Calculated properties

BiMgO2I (space group P4mm)
functional: G0W0 with spin-orbit coupling
theoretical band gap: 3.10 eV